compound; symmetry; system; theory; remark; result
tetragonal Zn2Hf3 (101) surface; P4/mmm; slab thickness = 9.5 Å; vdW-DF2; doubtful: it includes the strain energy of another functional's geometry; surface energy 1.46 J/m2
monoclinic VAgF6 (100) surface; C2/m; slab thickness = 11.8 Å; HSEsol+SOC; -; calculated smallest direct gap 2.076 eV
tetragonal Nb2Si (100) surface; I4/mcm; slab thickness = 9.2 Å; PET-MAD-S 1.6 (machine-learned potential); -; surface energy 3.22 J/m2
monoclinic VNaCs2O4 (010) surface; P21/m; slab thickness = 9.2 Å; PBEsol; -; surface energy 0.36 J/m2
ilmenite-type CuVO3; R-3; -; AM05; -; electron effective mass 1.67 m_e
tetragonal In3Sc2La (101) surface; P4/mmm; slab thickness = 10.3 Å; HSE06; doubtful: it includes the strain energy of another functional's geometry; surface energy 1.06 J/m2
Ag2GaBO4; I-4; -; PBEsol; -; volume 11.1 Å³/atom
trigonal NbTaMgBa3O9; P3m1; neutral missing Ba atom (site 2 of 3), supercell size: 30 atoms; HSE06; -; "calculated widest gap near the Fermi level 3.114 eV; calculated gap between filled and empty levels 0.000 eV; net spin moment of the cell 2 μB; largest spin moment on one atom 0.452 μB"
trigonal HfB2; P-3m1; -; HSE06; -; density of states within about 0.4 eV of the Fermi level 0.077 states/eV per atom
IrSr2; -; (110)-oriented slab, ≈8 Å thick, Ir → Rh substitution at the outermost Ir sites; HISS; -; density of states within about 0.2 eV of the Fermi level 0.661 states/eV per atom
tetragonal MgLa2CBi; P4/mmm; neutral missing Mg atom, 40-atom cell, chemical potentials of the pure elements; r2SCAN; doubtful; formation energy 0.46 eV
monoclinic RbHS; P21/m; neutral missing H atom, supercell size: 36 atoms; HSE06; doubtful: differences from other cells or methods may come from unequal k-meshes, smearings or other settings; largest spin moment on one atom 0.510 μB